- diamond cubic Si (space group Fd-3m), Mn on Si's site, charge -1, spin 2, about Cs symmetry, nucleus: Si with 4 Si at 2.32 to 2.36 Å, 3.92 Å from the atom with the most spin, mean of 2 alike: HSE06 (remark: may be spin-contaminated; the isotropic part lacks core polarization) isotropic hyperfine interaction with the ²⁹Si nucleus -4.95 MHz, anisotropic ²⁹Si hyperfine constant b (A∥ = a + 2b) -0.57 MHz